Simulation summary

HSE06 hybrid DFT gives a neutral Ge vacancy (5-fold site) in SrIrGe3 (I4mm) (25-atom cell, from the pure elements) (remark: doubtful: it includes the strain energy of another functional's geometry) an energy of formation of 1.9 eV.
r2SCAN meta-GGA predicts that a neutral N vacancy (site 2 of 4) in Ga3AlN2Sb2 (P1) (32-atom cell, from the pure elements) has an energy of formation of 1.8 eV.